crystal; space group; theory; remark; net spin moment [μ_B/atom]
Ba₈Ca₈Mo₇TeF₅₆; P1; r2SCAN+U; the magnetic order is undecided; 0.28